Simulation summary

According to BLYP+D3(BJ), Ga7 P3 Sb4 (R3m, #160) has an atomic volume of 25.5 Å³/atom.